C6Al2Cl10N2S4 [P-1], at 1.5 GPa / HSE06+D3(BJ) (remark: doubtful) / mean electron effective mass 1.98 electron masses
MgIn2HfO6 [R-3], -0.5% uniaxial strain along [1-100] / r²SCAN / mean electron effective mass 0.35 electron masses
WMo2Se4Te2 [P3m1], +2.4% uniaxial strain along [11-20] / SOGGA / mean electron effective mass 0.64 electron masses
InGaCdO4 [R3m] / DFT-LDA / mean electron effective mass 0.15 electron masses
Mg3ZnSeS2Te [C2] / MS-PBEl / mean electron effective mass 0.25 electron masses
ZrTiNi2Si2 [P-4m2], on the lattice of ZrTiPt2Si2 / WC (remark: doubtful) / mean electron effective mass 0.83 electron masses
Hf2GeSiO8 [P-4m2], +1.5% biaxial strain in the (001) plane / mBJ / mean electron effective mass 0.70 electron masses
LaNa3S3 [R-3] / r²SCAN (remark: doubtful) / mean electron effective mass 1.41 electron masses
CaF2 [Fm-3m], +3% biaxial strain in the (110) plane, other dimensions held / GGA-PBEsol / mean electron effective mass 0.55 electron masses
S [C2/c], +3% shear strain between [010] and [001] / rev-vdW-DF2 / mean electron effective mass 0.40 electron masses
SrMg2O3 [Immm] / GGA-PBEsol / mean electron effective mass 0.38 electron masses
MgC2 [P42/mnm], +3% biaxial strain in the (100) plane, other dimensions held / GGA-PBEsol / mean electron effective mass 0.45 electron masses